- face-centered cubic ruthenium, (111) slab, 8.8-Å-thick slab: DFT-PBE work function 4.91 eV [observed: Ru (hexagonal close packed, P63/mmc): work function 4.71 eV]
- FePtSi₄ in #166, (112̄0) slab, 3.8-Å-thick slab: DFT-PBE (remark: doubtful) work function 4.69 eV
- W₃Mo₂ in #69, niobium substitutional on tungsten (next to 2 Mo and 6 W), x_Nb = 16.7%: DFT-PBEsol density of states within about 0.4 eV of the Fermi level 0.520 states/eV per atom
- TaW₃S₈ in #187: DFT (LDA) (remark: doubtful: it includes the strain energy of another functional's geometry) energy of formation -1.06 eV per atom